* amorphous ternary oxide containing gallium and zinc in a mole ratio of 5 to 1, Ga atom (neighbours O at 1.85, 1.86 and 1.88 Å; H at 1.69 and 1.76 Å; nearest metal Ga at 2.86 Å; 1.64 Å from the defect) at an O vacancy holding two H (charge 0; as two H on metals; the missing O was bonded to 3 Ga; nearest metals Ga at 1.6 Å, Ga at 2.0 Å, Ga at 2.1 Å, Ga at 3.5 Å and Ga at 3.5 Å): HSE06 ΔSCF on r2SCAN geometries (remark: not checked against measurements; a learned potential made the glass) core-level Ga 2p binding-energy shift (relative to its element's mean in the defect-free film) 0.20 eV
* electron-impact ion-pair formation from gas-phase Mo(CO)(N2) producing Mo(N2)⁻ and CO⁺: CCSD(T)//ωB97X-D3(BJ) (remark: not checked against measurements; a ground state's spin is unsure) thermochemical threshold energy at 0 K 14.29 eV
* free-standing ZrO2 slab (parent phase: polar orthorhombic Pca21, orientation: (011), cation layers: 8), polar axis c, with 1 HF taken up on each face per 38 Å² cell: r2SCAN+rVV10 (remark: not checked against measurements; it may have no barrier to the lower form; only metastable) effective coordination number in cation layer 7 (counted from the polarization's positive face) 6.3, effective coordination number in cation layer 8 (counted from the polarization's positive face) 5.7
* layered hexagonal (held flat) AlN with In on 33.3% of the cation sites, clamped to the wurtzite phase's (0001) plane at +2% biaxial strain, one quasi-random Al32In16N48 cell: DFT-LDA (remark: not checked against measurements) lattice constant a 3.284 Å, lattice constant c 4.684 Å
* otherwise hydrogen-terminated Ge(110) surface, band of the Si-H stretch of SiH3 bonded to Si (2 modes per cell) at the reacting site after the step Si2H6(g) → Si2H5* + H* (at two bonded surface atoms (bare Ge and bare Ge)), 1.4 nm² cell: r2SCAN+rVV10 (remark: not checked against measurements; this method's intensities are noisy on Si and Ge, and weak ones by twofold or more; the product may have lower forms) infrared intensity (per cell, field normal to the surface) 56 km/mol
* reaction GeCl3(g) + e⁻ → GeCl2⁻(g) + Cl(g): B2GP-PLYP-D3(BJ)//ωB97X-D3(BJ) (remark: not checked against measurements) thermochemical threshold energy at 0 K 0.49 eV
* initially bare Ru(0001), after adsorbing 15.9 F per nm², 0.76 nm² cell: rev-vdW-DF2//r2SCAN+rVV10 (remark: r2SCAN+rVV10 missed its lab check on level shifts) work function 7.49 eV, change in work function from the unmodified surface 2.26 eV
* amorphous Al2O3 on amorphous InGaZnO4, O atom (bonded to 1 Si at 1.63 Å, 1 Al at 2.03 Å and 1 Ga at 2.03 Å; bonded to the added Si; 0.9 Å into the amorphous InGaZnO4 from the interface) at Si on Ga's site with added H (charge +2; 2.2 Å into the amorphous InGaZnO4 from the interface) in a stack: r2SCAN ΔSCF on HSE06 geometries (remark: atoms' shifts narrowly missed their lab check; one small model of the interface; includes a wider rearrangement of the stack) core-level O 1s binding-energy shift (relative to the same atom without the defect) 1.69 eV
* cubic Mo (space group No. 229), unsupported 1.42-nm-thick nanosheet with (100) faces, made, 9 atomic layers, 300 K, current along [011]: RPBE on rescaled r2SCAN geometries (remark: not checked against measurements) ballistic conductance per width (Fermi level shifted by -0.2 eV) 16.1 G₀/nm, ballistic conductance per width (Fermi level shifted by -0.1 eV) 16.2 G₀/nm, ballistic conductance per width (Fermi level shifted by +0.1 eV) 17.9 G₀/nm, ballistic conductance per width (Fermi level shifted by +0.2 eV) 17.2 G₀/nm
* AlN:Sc (25 cat%), layered hexagonal structure with the layers fixed flat, clamped to the wurtzite phase's (0001) plane at -3% biaxial strain, one quasi-random Al36Sc12N48 cell: DFT (PBEsol) (remark: not checked against measurements) energy relative to the wurtzite film 482.7 meV per formula unit
* silicon dangling bond with two Si neighbors and one O neighbor, near the interface between Si(001) and SiO2, 1.2 Å into the Si from interface 1, total charge 0, reaction: Si• + H2S → Si-SH + H: RPBE (remark: one path at one site in one model; the bonds that change differ from those named; the released atom ends up bonded, not free; not checked against measurements) reverse barrier 0.69 eV
* Si(001)-(2×1) with no spectator adsorbates around the reaction site, reaction Si2H5* → SiH2* + SiH3* (decomposition of an adsorbed fragment; the group's SiH3 moves to a surface Si atom that is three or more bonds from its site, and its Si atom bonds to a surface Si atom that is bonded to its site) at neighbouring atoms of two dimers in one row (Si-Si2H5 and Si-H), 2.36 nm² cell: HSE06-D3(BJ)//r2SCAN+rVV10 (remark: r2SCAN+rVV10 missed its lab check on barriers; a bare dimer is flat rather than buckled in some state; a spin crossing wasn't calculated; an unconfirmed saddle) activation barrier 0.85 eV, reverse barrier 1.59 eV